Computed values

formula  space group  theory  calculated VBM–CBM gap [eV]
ZrTi₇Se₈  Cm, No. 8  GFN1-xTB (tight binding)  0.00